{"formula": "reaction Sc(cyclo[CCHCHCHCH])(Me-amd)(Cp)* → Sc(Me-amd)(Cp)* + cyclo[CCHCHCHCH]* on Al/Sc-terminated Al3Sc(111)", "case": "Me-amd: N,N'-dimethylacetamidinate", "xc": "r2SCAN+rVV10//rev-vdW-DF2", "remark": "this method puts whole depositions too far uphill", "energy of reaction with all species adsorbed separately [eV]": 0.10}
{"formula": "hafnium (0001) surface", "xc": "r2SCAN+rVV10", "remark": "the slab's magnetism may be an artefact", "workfunction [eV]": 4.34}
{"formula": "pristine molybdenum (110) substrate", "case": "C atom (bonded to 2 H and C, and to 3 Mo of the surface) of intact adsorbed (2,4-dimethylpentadienyl)(ethylcyclopentadienyl)ruthenium, adsorbate coverage of 0.89 per nm²", "xc": "RPBE ΔSCF on r2SCAN+rVV10 geometries", "remark": "not checked against measurements; partly dissociated, with a bond stretched by over 18%", "core-level C 1s binding-energy shift (relative to C bonded to 2 H, C and Ru in gaseous Ru(EtCp)(dmpd), after adding the adsorbate-free surface's work function) [eV]": -0.14}
{"formula": "homogeneous gas reaction of WO₃ with CO yielding WO₂ and CO₂ by transfer of an oxygen atom", "xc": "r2SCAN-D4//ωB97X-D3(BJ)", "remark": "the same calculation in ωB97M-V missed its lab check on transition metals' reaction enthalpies; spin-contaminated", "enthalpy of reaction at 298 K [kJ/mol]": 37.0}
{"formula": "vapor-phase ligand metathesis of YCl₃ with AlH₃ giving YHCl₂ and AlH₂Cl", "xc": "collision-limit rate theory on PW6B95-D3(BJ)//ωB97X-D3(BJ)", "remark": "not checked against measurements; no saddle was found, and the real rate may be far lower; the pair may be trapped as a complex", "upper bound on log10 k_HPL at 100 °C (k in cm³/molecule/s)": -17.8, "upper bound on log10 k_HPL at 200 °C (k in cm³/molecule/s)": -15.6, "upper bound on log10 k_HPL at 300 °C (k in cm³/molecule/s)": -14.2, "upper bound on log10 k_HPL at 400 °C (k in cm³/molecule/s)": -13.2}
{"formula": "reaction CF₃CO(g) + e⁻ → CF₃(g) + CO⁺(g) + 2e⁻", "case": "parent molecule: trifluoroacetyl radical", "xc": "CCSD(T)//ωB97X-D3(BJ)", "remark": "not checked against measurements", "thermochemical threshold E_th(0 K) [eV]": 14.20}
{"formula": "antipolar orthorhombic Pbca ZrO₂ with a titanium cation fraction of 6.25%", "case": "on a (001) polar-phase template at -1% epitaxial strain, in its own energetically favored orientation, one Zr₃₀Ti₂O₆₄ quasirandom configuration", "xc": "DFT-PBEsol", "remark": "not checked against measurements", "relative energy (polar Pca2_1 film = 0) [meV per formula unit]": -13.9}
{"formula": "baddeleyite-type hafnium(IV) oxide", "case": "silicon at the hafnium position adjacent to the oxygen self-interstitial, charge 0, at a 4-fold site of O, C1 symmetry, local vibrational mode: the highest of 2, mainly a stretch of O-O", "xc": "DFT (r2SCAN)", "remark": "its lab check passed, but had no case like this", "harmonic wavenumber ν̃ [cm⁻¹]": 981, "harmonic LVM frequency with the defect's ¹⁶O replaced by ¹⁸O [cm⁻¹]": 956, "harmonic wavenumber after ¹⁶O → ¹⁸O isotope substitution at an O site 1.44 Å from the defect O atom [cm⁻¹]": 952}
{"formula": "amorphous In-Ga-Zn-O (In:Ga:Zn = 10:1:1)", "case": "In atom (with a share of the trapped electrons; neighbours O at 2.12, 2.14, 2.15, 2.21 and 2.25 Å; nearest metal Zn at 3.18 Å; 2.26 Å from the defect) at an O vacancy (charge 0; the missing O was bonded to 4 In; nearest metals In at 1.7 Å, In at 2.3 Å, In at 2.6 Å, In at 2.7 Å and Ga at 3.4 Å)", "xc": "DFT (r2SCAN)", "remark": "a learned potential made the glass; it may ionize in a larger cell", "sphere-projected s population difference for the same atom (defective minus defect-free)": 0.05}
{"formula": "ZnO:Se (wurtzite, 2.08% of anion sites substituted)", "case": "Zn₄₈O₄₇Se periodic cell, no epitaxial constraint, relaxed lattice", "xc": "hybrid DFT (HSE06)", "remark": "this method missed its lab check", "calculated energy band gap (counting any defect levels) [eV]": 2.16}
{"formula": "diamond cubic Si", "sg": "Fd-3m", "case": "interstitial C", "xc": "DD-RSH-CAM", "remark": "a lower state may be missing; this method missed its lab check on levels", "zero-phonon line energy E_ZPL for capture of an electron by the defect with charge +1 [eV]": 0.71, "Franck–Condon shift for electron capture at charge +1 [eV]": 0.15, "⟨ħω⟩ (e⁻ capture, initial q = +1) [meV]": 53, "lower bound on the electron–phonon coupling strength (Huang–Rhys S) for electron capture at defect charge +1": 2.9, "classical energy barrier to non-radiative electron capture by the defect in charge state +1 [eV]": 0.51, "emission maximum assuming radiative electron capture by a center of charge +1 [eV]": 0.56}
{"formula": "heavily boron-doped SiGe (F-43m, 1.5×10²¹ dopant atoms/cm³ on 6.25% of the silicon sites)", "case": "neutral dopants arranged periodically in an ordered alloy, fixed undoped r2SCAN cell, without spin-orbit interaction", "xc": "DFT (r2SCAN)", "remark": "not checked against measurements", "undoped-host L-valley offset E_L − E_c [eV]": 0.421, "Δ(E_L − E_c) of the L conduction valley on doping [eV]": -0.048}
{"formula": "Al substituting for Co at the coincidence interface of Si-terminated CoSi2(111) with β-Si3N4(0001)", "case": "Γ = 1/0.49 atoms/nm², 4:1 interface supercell, twisted by 0°, Si₃N₄ lattice strained -1.2% and -1.2%", "xc": "DFT (r2SCAN)", "remark": "this method missed its lab check; an idealized interface, with no sites tried inside the Si3N4; the fracture surfaces are metastable", "solute-induced change in the work of separation per solute atom in the Rice-Wang model, solute on the CoSi₂ side after fracture (negative = embrittling) [eV]": -0.43, "ΔW_sep (solute on the CoSi₂ fracture surface) [J/m^2]": -0.14}
{"formula": "gaseous chlorodimethylindium (InMe2Cl)", "case": "In atom (bonded to 2 C and Cl), molecule in vacuo", "xc": "PBEsol ΔSCF on r2SCAN+rVV10 geometries", "remark": "its lab check passed, but lacked some of these elements; its calibration, in a metal, may not carry over", "vacuum-referenced In 3d5/2 core-level binding energy calibrated against one experimental peak [eV]": 451.44}
{"formula": "rearranged hydroxylated (OH-terminated) hexagonal La₂O₃(0001) surface at an adsorbed HF coverage of 6.7 nm⁻²", "case": "1.20 nm² surface cell", "xc": "r2SCAN+rVV10", "remark": "a rebuilt layer, which a real surface needn't reach", "mean net atomic charge (Bader) of added F with 2 La neighbours [e]": -0.81, "mean F-La bond length for added F bonded to 2 La [Å]": 2.432}
{"formula": "CuAl", "sg": "C2/m", "case": "(310) surface, outer planes as cut: Cu/Al/Cu/Cu at depths of 0.0/0.3/0.6/0.8 Å, axes: 12.1 × 4.1 × 6.9 Å", "xc": "rev-vdW-DF2", "remark": "not checked against measurements", "workfunction [eV]": 4.65}
{"formula": "β-Si3N4(0001) with 6.0 NH2 and 6.0 NH per nm²", "case": "reaction Hf-N-H* + SiH2Cl2 → Hf-N-SiH2Cl* + HCl (next cycle's ligand exchange; following N-H* + HfCl4 → N-HfCl3* + HCl and then N-HfCl3* + NH3 → N-HfCl2(NH2)* + HCl and then N-HfCl2(NH2)* + NH3 → N-HfCl(NH2)2* + HCl and then N-HfCl(NH2)2* + NH3 → N-Hf(NH2)3* + HCl; the grafted Hf is bonded to one N and two NH2 of the surface), 1.50 nm² cell", "xc": "rev-vdW-DF2//r2SCAN+rVV10", "remark": "r2SCAN+rVV10 missed its lab check on barriers; a barrierless path may exist; other bonds change too; the saddle covers only part of the step", "transition-state energy relative to the adsorbed state [eV]": 0.77, "TS energy vs. separated reactants [eV]": -0.88, "reverse barrier height with respect to the products in their adsorbed state [eV]": 0.17, "overall activation energy, largest rise from any state to a later one, with desorption included [eV]": 1.54}
{"formula": "hydroxylated α-Al₂O₃(0001) slab carrying 15.3 bridging OH groups per square nanometer of surface", "case": "Zr atom (in C9H17N2Zr; bonded to 2 N and 5 C, and to 3 O of the surface) of the adsorbed product of the step O-H* + ZrCp(NMe2)3 → O-Zr(C5H5)(NMe2)2* + HNMe2, adsorbate coverage of 0.73 per nm²", "xc": "HSE06 ΔSCF on r2SCAN+rVV10 geometries", "remark": "its lab check passed, but had no case like this; its calibration, in a metal, may not carry over; the product may have lower forms; less sure for a transition metal in a compound", "BE(Zr 3d5/2) relative to E_vac of the surface prior to adsorption (single-line experimental calibration) [eV]": 185.09}
{"formula": "antipolar orthorhombic (Pbca) Hf0.5Zr0.5O2 with Lu on 3.12% of the cation sites and Ta on 3.12% of the cation sites", "case": "stress-free, one quasi-random Hf15Zr15LuTaO64 cell", "xc": "DFT (LDA)", "remark": "not checked against measurements", "calculated energy band gap (counting any defect levels) [eV]": 3.70}
{"formula": "P substituting for Sc at the coincidence interface of Al3Sc(111) with N-terminated WC-type TaN(0001)", "case": "most stable site, one solute atom per 0.87 nm², matched at 1:4 surface cells, rotated by 0°, TaN strained by -1.6% and -1.6%", "xc": "DFT (r2SCAN)", "remark": "an idealized interface, with no sites tried inside the TaN", "nearest Al neighbour distance from the P solute [Å]": 2.47, "nearest N neighbour distance from the P solute [Å]": 3.33, "Bader charge on the P solute atom [e]": -1.98, "Voronoi polyhedral volume of the P solute atom [Å^3]": 16.2}
{"formula": "potassium–cobalt neutral-atom pair in isolation", "case": "lowest state found, head-on (180° c.m. scattering), c.m. energies", "xc": "scalar-relativistic Hartree-Fock", "remark": "not checked against measurements", "turning-point distance for a collision energy of 3000 eV [Å]": 0.3319}
{"formula": "gaseous Al(OEt)3", "case": "name: triethoxoaluminium", "xc": "binary-encounter-Bethe (BEB) theory on Hartree-Fock orbitals with an ωB97M-V threshold", "remark": "not checked against measurements", "total electron-impact ionization cross section at 100 eV [Å²]": 22.4, "total electron-impact ionization cross section at 200 eV [Å²]": 18.3, "total electron-impact ionization cross section at 500 eV [Å²]": 11.0, "total electron-impact ionization cross section at 1000 eV [Å²]": 6.70}
{"formula": "the gas-phase dissociation ZnCl(NiPr2)⁻ → ZnCl + NiPr2⁻", "xc": "ωB97M-V//ωB97X-D3(BJ)", "remark": "not checked against measurements", "ΔE_diss(0 K) [eV]": 2.68}
{"formula": "gas-phase dissociative ionization e⁻ + BMe2(NH3) → BMe(NH3) + CH3⁺ + 2 e⁻", "xc": "ωB97M-V//ωB97X-D3(BJ)", "remark": "not checked against measurements", "thermochemical threshold E_th(0 K) [eV]": 13.33}
{"formula": "electron-attachment-induced cleavage of vapor-phase MoO₂FCl into neutral MoOFCl and the atomic oxygen anion", "xc": "B2GP-PLYP-D3(BJ)//ωB97X-D3(BJ)", "remark": "not checked against measurements", "thermochemical threshold E_th(0 K) [eV]": 5.12}
{"formula": "H elimination from adsorbed cyclo[C(CH₂CH₃)(SiH₃)CHCHCHCH] to adsorbed cyclo[C(CH₂CH₃)(SiH₂)CHCHCHCH] plus adsorbed H on the Si-terminated CoSi₂(111) surface", "xc": "r2SCAN+rVV10//rev-vdW-DF2", "remark": "not checked against measurements", "energy of reaction with all species adsorbed separately [eV]": -1.58}
{"formula": "Ga(tBu)3 adsorbed on α-cristobalite SiO2(101) with 4.9 single silanols per nm²", "case": "coverage 0.61 per nm², intact", "xc": "RPBE-D3//r2SCAN+rVV10", "remark": "the same calculation in r2SCAN+rVV10 missed its lab check", "adsorption energy, negative when adsorption is favourable [eV]": -0.85}
{"formula": "Ga₂O₃ with an amorphous structure", "case": "Ga atom (bonded to 4 O; to 5 O without the defect; 2.23 Å from the defect) at an O vacancy holding one H (charge +1; as H on metal; the missing O was bonded to 4 Ga; nearest metals Ga at 1.8 Å, Ga at 2.1 Å, Ga at 2.2 Å, Ga at 2.3 Å and Ga at 3.4 Å)", "xc": "DFT (r2SCAN)", "remark": "not checked against measurements; a learned potential made the glass; without the cell's charged background, about 0.2 eV higher per unit of positive charge; with the core hole its sign may differ", "initial-state Ga 1s binding energy relative to the average for gallium in the defect-free film [eV]": 0.20, "change in the atom's initial-state Ga 1s binding energy on introducing the defect [eV]": 0.30}
{"formula": "OH-terminated wurtzite ZnO(0001) (5.6 bridging OH nm⁻²)", "case": "band of the skeletal bend at Mo bonded to Cl and four O (mixed with the Zn-O stretch of O bonded to Mo and Zn; the higher in wavenumber of 2 such; one mode per cell) at the reacting site after the step O-H* + MoO2Cl2 → O-MoO2Cl* + HCl, cell area 1.1 nm²", "xc": "r2SCAN+rVV10", "remark": "not checked against measurements; the slab has an unscreened polarization field; the product may have lower forms", "IR intensity per cell with the field normal to the surface [km/mol]": 3.0}
{"formula": "m-zirconium(IV) oxide", "case": "rhenium at the zirconium position, total spin moment of 0 μB in the +3 charge state and 1 μB in the +2 charge state", "xc": "hybrid DFT (HSE06)", "remark": "the host also self-traps holes; such barriers missed their lab check, and real ones can be far lower", "hole capture barrier E_b (classical, CCD, initial charge state q = +2) [eV]": 0.11, "Marcus barrier for valence-band hole capture by the +2 charge state [eV]": 0.08}
{"formula": "interstitial O₂ molecule in a-InGaZnO of composition In:Ga:Zn = 4:2:3", "case": "at a site beside a void where it rests at charge 0 as a triplet O2 molecule, with O bonded to In at 2.51 Å, In at 2.64 Å, and O bonded to no metal", "xc": "DD-PBE0", "remark": "a learned potential made the glass; not checked against measurements, and a related check on crystals missed; one site in one model", "(0/2-) thermodynamic transition level below the conduction band edge [eV]": 0.83, "(0/-) thermodynamic transition level below the conduction band edge [eV]": 1.13, "(-/2-) thermodynamic transition level below the conduction band edge [eV]": 0.53}
{"formula": "hydrogen interstitial defect in a-Ga-Zn-O, Ga/Zn = 5/1", "case": "174-atom model no. 7", "xc": "r2SCAN + transition-state theory", "remark": "a learned potential made the glass; the activation energy is too high, to judge by measurements", "log10 of the defect diffusion coefficient in cm²/s at 100 °C, with the Fermi level at the CBM and trapping at charge -1": -16.5, "log10 of the defect diffusion coefficient in cm²/s at 200 °C, with the Fermi level at the CBM and trapping at charge -1": -13.3, "log10 of the defect diffusion coefficient in cm²/s at 300 °C, with the Fermi level at the CBM and trapping at charge -1": -11.2, "log10 of the defect diffusion coefficient in cm²/s at 400 °C, with the Fermi level at the CBM and trapping at charge -1": -9.8}